moganite (SiO₂), (0 0 1) facet, thickness t = 10.3 Å
functional: HSE06@PBE
electron affinity: 4.09 eV
measured: SiO2 (amorphous): electron affinity 0.9 eV (298 K)

Sb4S3Se3 (Pmc21), sheet, 1 layer
functional: revPBE+D3
remark: doubtful
electron affinity: 3.93 eV

trigonal SnGe₄C (P3m1, no. 156), (112̄0) facet, thickness t = 7.8 Å
functional: DFT (PBE)
electron affinity: 4.23 eV

orthorhombic SiWO₄ (Cmmm, no. 65), (1 0 0) facet, thickness t = 12.7 Å
functional: DFT (r2SCAN)
electron affinity: 5.25 eV

wurtzite InP, (112̄0) facet, thickness t = 6.3 Å
functional: DFT (PBE)
electron affinity: 4.17 eV
measured: InP (cubic, F-43m): electron affinity 4.38 eV

tetragonal ScYN₂ (P4/mmm, no. 123), (1 1 0) facet, thickness t = 11.8 Å
functional: DFT (PBE)
electron affinity: 3.12 eV

rhombohedral Sb₂SSeTe (R3m, no. 160), atomically thin sheet, layer count 2
functional: DFT-LDA
remark: doubtful
electron affinity: 4.37 eV

zinc-blende Si₀.₅Ge₀.₅ (F4̄3m, no. 216), (1 1 0) facet, 3.9 Å thick hydrogen-passivated film
functional: r2SCAN+rVV10
electron affinity: 2.74 eV

rhombohedral ZnSiN₂ (R3m, no. 160), (112̄0) facet, thickness t = 4.6 Å
functional: PBE0@PBE
electron affinity: 3.94 eV

Sr2PbO4-type SnCd₂O₄, (0 1 0) facet, thickness t = 14.9 Å
functional: PBE+D3(BJ)
electron affinity: 5.27 eV

tetragonal SiS₂ (I4̄2d, no. 122), (1 1 0) facet, thickness t = 7.6 Å
functional: DFT (PBE)
electron affinity: 4.41 eV

GeSiO4 (C2221), (110) surface, 15.0 Å film
functional: PBE0@PBE
electron affinity: 2.97 eV

monoclinic BiSbTe₃ (P2₁/m, no. 11), atomically thin sheet, layer count 2
functional: HSE06@PBE
electron affinity: 4.17 eV

Ge2SeTe (P21/m), sheet, 2 layers
functional: revTPSS
remark: doubtful: the cells may differ in a second way, such as a distortion that only some of them made, so their differences needn't come from the stated change
electron affinity: 3.84 eV

cuprite (Cu₂O), (1 1 1) facet, thickness t = 9.8 Å
functional: DFT (PBEsol)
electron affinity: 4.28 eV
measured: Cu2O (cuprite, Pn-3m): electron affinity 3.1 eV (300 K, approximate value)

Al3P2As, (100) film, about 8 Å thick ({110} on the underlying cubic axes)
functional: optB86b-vdW
electron affinity: 4.48 eV